Simulation summary

Calculations on Mo(S2O5)(SO4) (Cc) with r2SCAN+U yield a highest spin moment in any atom-centred sphere of 1.11 μ_B, a mean spin splitting ⟨ΔE_s⟩ of the filled bands (topmost 1 eV) of 0.034 eV, a splitting between spin-up and spin-down bands averaged over the bottom 1 eV of empty states of 0.016 eV and a min E(other magnetic orders) − min E(altermagnetic orders) of 0.0 meV per magnetic atom. With r2SCAN+U, we obtain for Rb2Cu3PdF12 (R-3m) a ⟨V_Bader⟩(Rb) of 29.4 Å^3, a ⟨V_Bader⟩(Cu) of 9.0 Å^3, a ⟨V_Bader⟩(Pd) of 10.5 Å^3 and a ⟨V_Bader⟩(F) of 14.8 Å^3. Calculations on GaV2O4 (I4_1/amd) with r2SCAN+U yield a shear modulus of 71.2 GPa, a Young modulus of 192 GPa, a Poisson ratio of 0.35, a mass per unit volume of 5.32 g/cm³, a bulk modulus (K) of 206 GPa and a Ranganathan–Ostoja-Starzewski anisotropy index of 0.28. Calculations on RaCuFeCmO5 (P4mm) with r2SCAN+U yield an unsigned on-site spin magnetic moment (Cu, w/ SOC) of 0.48 μ_B, an unsigned on-site spin magnetic moment (Fe, w/ SOC) of 3.69 μ_B and a size of the spin moment μ_S per curium atom with spin-orbit interaction included of 6.28 μ_B.